removal of one chlorine atom from an isolated CHCl<sub>2</sub>I molecule to leave CHClI by CCSD(T)//ωB97X-D3(BJ) (remark: not checked against measurements) -> BDE at 0 K 3.11 eV
TiC (Fm-3m), Ru on C's site by PBEsol on r2SCAN geometries (remark: not checked against measurements) -> Ru impurity formation energy, referenced to bulk Ru and diamond 5.95 eV
F-covered RuAl(110) at a coverage of 16.0 F atoms/nm², starting from the clean surface, reaction 1/2 F2(g) → F(surface), 1.00 nm² supercell by RPBE//r2SCAN+rVV10 (remark: r2SCAN+rVV10 missed its lab check; a rebuilt layer, which a real surface needn't reach; r2SCAN+rVV10's magnetism here may be an artefact) -> mean energy change of the reaction on going from zero to this coverage -3.73 eV, mean reaction energy between 12.0 nm⁻² and this coverage -3.64 eV
S segregated at the Σ5 (310)[001] symmetric tilt grain boundary in fcc Cu, 0.81 nm² per solute atom by DFT-r2SCAN (remark: only its sign was checked against measurements) -> Rice-Wang strengthening energy per solute atom (positive = strengthening, negative = embrittling), solute in its most stable site on either fracture surface -1.69 eV, work of separation with solute minus that without, per area (solute at the most stable site of either fracture surface) -0.33 J m-2
Cl atom transfer from adsorbed SiClF<sub>3</sub> to the Si-terminated Mo<sub>5</sub>Si<sub>3</sub>(110) surface, leaving SiF<sub>3</sub>* by rev-vdW-DF2 (remark: this method missed its lab check) -> E<sub>TS</sub> − E<sub>IS</sub>, with the adsorbed reactant as initial state 0.49 eV, E<sub>TS</sub> relative to the gas-phase reactant 0.22 eV
gaseous YCl2(OiPr)⁻, doublet, anion of: dichloro(isopropoxo)yttrium by ωB97X-D3(BJ) -> distance from the yttrium centre to a ligand chlorine atom 2.530 Å, Y–O distance 2.025 Å, angle between two Y–Cl bonds 113 °, angle Cl-Y-O 110 °
polar orthorhombic (Pca21) Hf0.5Zr0.5O2 with Ga on 6.25% of the cation sites and compensating vacancies on 1.56% of the O sites, (001) film at -3% biaxial strain, one quasi-random Hf15Zr15Ga2O63 cell, uniform polarization reversal through the tetragonal structure by DFT-r2SCAN (remark: not checked against measurements) -> activation barrier for ferroelectric switching 67.9 meV per formula unit, end-point energy difference of the switching path (final minus initial) at fixed dopant arrangement 38.0 meV per formula unit, ½ΔP on switching, c-axis component 54.2 μC cm⁻²
reactant complex of the gas-phase abstraction Ir(acac)(CO)2 + CH3 → Ir(CH3C(O)CHC(CH2)O)(CO)2 + CH4, doublet; acac: acetylacetonate by PW6B95-D3(BJ)//ωB97X-D3(BJ) (remark: not checked against measurements) -> enthalpy change from the free reactants at 298 K -4.7 kJ/mol
tetragonal lead(II) titanate (P4mm), Y-for-Pb substitution, μ<sub>i</sub> = μ<sub>i</sub>(pure element) for every species by DFT-HSE06 (remark: a hybrid suits this metal reservoir poorly; not checked against measurements) -> defect formation enthalpy with the Fermi energy at midgap -6.29 eV, defect charge state q (E<sub>F</sub> at midgap) 1 e, formation energy E<sub>f</sub> of the defect with charge +1 for a Fermi level at the top of the valence band -7.86 eV, formation energy E<sub>f</sub> of the defect with charge 0 for a Fermi level at the top of the valence band -5.02 eV
the gas-phase dissociative ionization e⁻ + AlCl2(OiPr) → AlCl2⁺ + OiPr + 2 e⁻ by B2GP-PLYP-D3(BJ)//ωB97X-D3(BJ) (remark: not checked against measurements) -> 0 K thermochemical threshold energy 12.75 eV
Si at the Σ9 (114)[1-10] symmetric tilt grain boundary in bcc Mo, substituting for Mo, 2.37 solute atoms per nm² by r2SCAN + Landauer transport (remark: this method missed its lab check on pure metals' clean boundaries) -> solute-induced increase in specific grain boundary resistance -0.032 fΩ m², AR 0.858 fΩ m², mean electron reflectivity 51.3 %, areal Landauer conductance 0.5980 ×10¹⁵ S/m²
gas-phase ion-pair formation e⁻ + n-C3F7 → CF3CF2CF⁺ (rearranged) + F⁻ + e⁻, parent molecule: heptafluoropropyl radical by r2SCAN-D4//ωB97X-D3(BJ) (remark: not checked against measurements) -> 0 K thermochemical threshold energy 10.28 eV
reaction Al(N(CH3)2)2I* → Al(N(CH3)2)I* + N(CH3)2* on Al-terminated θ-CuAl2(001) by harmonic transition-state theory on r2SCAN+rVV10//rev-vdW-DF2 (remark: the same calculation in rev-vdW-DF2 missed its lab check on barriers) -> log10 of the forward rate constant in s⁻¹ at 200 °C 1.6, log10 of the forward rate constant in s⁻¹ at 300 °C 3.8, log10 of the forward rate constant in s⁻¹ at 400 °C 5.2, base-10 logarithm of the per-site reverse rate constant in s⁻¹ at 300 °C and unit coverages 4.0, log10 of the reactive sticking probability at 300 °C 0.0
bare Ru(10-10), reaction H2 → H* + H*, 0.92 nm² cell, gas at 10 Pa by transition-state theory on rev-vdW-DF2//r2SCAN+rVV10 (remark: r2SCAN+rVV10 missed its lab check on barriers; assumes that the H is carried off; its electronic state is in doubt; no saddle was found; r2SCAN+rVV10's magnetism here may be an artefact; the adsorbed molecule has a nearly broken bond) -> common logarithm of the net per-site reaction rate in s⁻¹ at 150 °C, competition from other reactions ignored 5.3, common logarithm of the net per-site reaction rate in s⁻¹ at 250 °C, competition from other reactions ignored 5.2, common logarithm of the net per-site reaction rate in s⁻¹ at 350 °C, competition from other reactions ignored 5.2, common logarithm of the net per-site reaction rate in s⁻¹ at 450 °C, competition from other reactions ignored 5.1
amorphous SiO<sub>2</sub> surface with a coverage of 4.1 OH/nm², etch step (*O)3SiF + PF3(g) → (*O)2SiF2 + *OPF2 (PF3 breaking the Si-O back bond), 1.45 nm² slab cell, reaction at the Si with starting bonds of 1.58 Å to F and 1.60, 1.61 and 1.63 Å to O, of which the 1.63 Å one is cleaved by r2SCAN+rVV10 (remark: one patch of a glass that a learned potential made; one site of one small amorphous model; the reference surface relaxed to a lower form; the surface is metastable, as it has a lower form; charges from the smooth valence density) -> partial charge (Bader) on the reacting oxygen at the transition state -1.54 e, partial charge (Bader) on the reacting silicon at the transition state 3.28 e, partial charge (Bader) on the reacting phosphorus at the transition state 2.26 e, partial charge (Bader) on the reacting fluorine at the transition state -0.79 e
gas-phase ion-pair formation e⁻ + GaMe2(CH2Ph) → GaMe(CH2Ph)⁺ + CH3⁻ + e⁻ by B2GP-PLYP-D3(BJ)//ωB97X-D3(BJ) (remark: not checked against measurements) -> 0 K thermochemical threshold energy 8.93 eV
an isolated pair of neutral Mo and Xe atoms, lowest electronic state found, positive if the Xe end is positive by scalar-relativistic r2SCAN -> dipole moment at R = 0.8 Å 2.77 D, dipole moment at R = 0.9 Å 3.12 D, dipole moment at R = 1 Å 2.99 D, dipole moment at R = 1.1 Å 2.42 D, dipole moment at R = 1.2 Å 1.55 D, dipole moment at R = 1.3 Å 0.73 D
wurtzite ZnO (P63mc), Mg on Zn's site next to interstitial H, charge +1, Cs symmetry, atom: the defect's H, with 1 O as neighbours by DFT-r2SCAN -> largest eigenvalue of the on-site force-constant matrix (all other atoms held fixed) 47.7 eV/Å², on-site force constant along the intermediate principal axis (all other atoms fixed) 1.38 eV/Å², on-site force constant along the softest direction (all other atoms fixed) 1.30 eV/Å², E<sub>ZP</sub>(H) − E<sub>ZP</sub>(D) in the harmonic approximation 84 meV
interstitial hydrogen in amorphous indium gallium zinc oxide (In:Ga:Zn = 5:1:3), mean value over samples by DFT-r2SCAN (remark: a learned potential made the glass; not checked against measurements; the RPA puts such levels lower in energy) -> E<sub>c</sub> − E(+1/-1) between the ground-state sites of the two charge states (q = -1: hydride only) -1.29 eV
an O vacancy with added Cl near the interface of amorphous SiO2 on amorphous InGaZnO4 (model 2), 3.2 Å into the amorphous InGaZnO4 from interface 1 by DFT-r2SCAN (remark: one site in one model; not checked against measurements) -> energy gain on capture of a free Cl atom (positive if bound) without change of the charge state +1 4.12 eV, E<sub>b</sub>(Cl) at E<sub>F</sub> = E<sub>C</sub> of a-InGaZnO<sub>4</sub> (vs. free Cl atom, E<sub>b</sub> > 0 means bound) 3.72 eV
oxygen vacancy in amorphous InGaZnO<sub>4</sub>, model 5 (168 atoms/cell), Fermi level at E<sub>C</sub>, reservoir ½O<sub>2</sub> by DFT-r2SCAN (remark: a learned potential made the glass; not checked against measurements) -> formation energy at the most stable site in charge state 0 2.82 eV
O adatom on free-standing monolayer GeSe (puckered) by r2SCAN+rVV10 (remark: the carrier is lower when delocalised; the same atoms are lower as another defect; an unsure charge correction; such values missed their lab check) -> transition level (2+/0) above E<sub>v</sub> -0.50 eV, transition level (2+/0) below E<sub>c</sub> 2.11 eV, ε(+2/0) vs. vacuum -5.49 eV
hydroxyl-covered monoclinic HfO<sub>2</sub>(-111) with OH densities of 2.3 nm⁻² (terminal) and 2.3 nm⁻² (bridging), N atom (in C6H18N3Zr; bonded to 2 C and Zr, and to Hf of the surface; one of 2 alike) of reacted Zr(NMe2)4 (split into C6H18N3Zr (on Hf and O) and C2H7N (with H from the slab, with no bond to the surface)), adsorbed at a surface density of 0.76 × 10¹⁴ per cm² by HSE06 ΔSCF on r2SCAN+rVV10 geometries (remark: its lab check passed, but had no case like this; other products may be lower) -> N 1s binding energy (referenced to the vacuum level of the adsorbate-free surface, calibrated to one measured line) 403.11 eV
gas-phase reaction CaEt2 → CaEt + Et by r2SCAN-D4//PBE0-D3(BJ) (remark: not checked against measurements) -> enthalpy of bond dissociation at 298 K 167.6 kJ/mol